Simulation summary

1. C12H14O4Zn in Cc: r2SCAN+rVV10 formation energy from the elements -0.41 eV/atom
2. V$_5$Ge$_2$As in #140: r2SCAN meta-GGA plasma frequency 3.69 eV, root mean square (RMS) electron velocity on the Fermi surface 3.03 ×10⁵ m/s, ρ$_{0λ}$ product 11.5 ×10⁻¹⁶ Ω m², lowest plasma frequency ω$_p$ 3.47 eV, ω$_p$,max 3.80 eV, resistivity scaling figure of merit ρλ for the best axis 10.8 ×10⁻¹⁶ Ω m²
3. LiAgUCl6 in P-31c: HSE06 hybrid DFT magnitude of the largest U magnetic moment within atomic spheres 1.88 Bohr magnetons
4. Fe$_{10}$OF$_{19}$ in #38: r2SCAN+U average Bader charge of Fe 1.65 e, average Bader charge of O -1.22 e, average Bader charge of F -0.80 e